First-principles data

GLLB-SC gives GeSi$_5$ (Imm2) ([100]–[001] shear strain: +3.6%) a calculated E$_g$ (direct) of 1.379 eV.
GGA-PBE predicts that AlBN$_2$ (R3m) (-0.5% equibiaxial strain in (0001)) has an out-of-plane strain ε$_⊥$ for the (0001) orientation of 0.143 %.
GFN1-xTB (tight binding) gives ordered Si$_{0.5}$Ge$_{0.25}$Sn$_{0.25}$ (P3m1) (-2.25% strain applied along the [1-100] axis) a ΔE vs. the undeformed cell of 3.543 meV atom⁻¹ and a longitudinal stress in uniaxial tension (+) or compression (−) of -1.972 GPa.
MACE-MPA-0 (machine-learned potential) gives NbLuC$_2$ (R-3m) an elastic stiffness constant C$_{44}$ of 149.2 GPa.